First-principles data

At the r²SCAN ΔSCF level, the C_N-C_B associate in boron nitride in F4̄3m, no. 216 (charge 0, atom: B with 3 N at 1.57 to 1.58 Å and 1 C at 1.58 Å, 1.6 Å from the defect) (remark: such values missed their lab check, which had only other elements) shows a B 1s core-level binding energy shift from the defect-free crystal of -1.16 eV, an initial-state contribution to the B 1s core-level shift relative to the perfect crystal of -1.03 eV and a final-state contribution to the B 1s core-level shift relative to the perfect crystal of -0.13 eV.